First-principles data

formula; system; functional; remark; quadrupole coupling C_Q of ¹⁷O [MHz]
non-crystalline In–Ga–Zn oxide with [In]:[Ga]:[Zn] = 1:3:2; O atom (bonded to 1 In, 1 Ga and 2 Zn at 1.95 to 2.20 Å), defect-free, melt-quenched sample 3; r2SCAN with semicore states; "such values missed their lab check; a learned potential made the glass"; -2.05